Computed values

Compound	Symmetry	System	Method	Remark	Activation energy of diffusion with equilibrium vacancies, Ni-rich [eV]	Activation energy of diffusion with equilibrium vacancies, Si-rich [eV]
NiSi	Pnma	Na migration by the vacancy mechanism, on Si's site, paired with a vacancy of Si, axes b < a < c, rich limits set by the pure elements or spontaneous vacancies, ignoring other compounds	RPBE on r²SCAN geometries	the same calculation in r2SCAN missed its lab check; diffusion in real samples may be far faster	1.89	2.82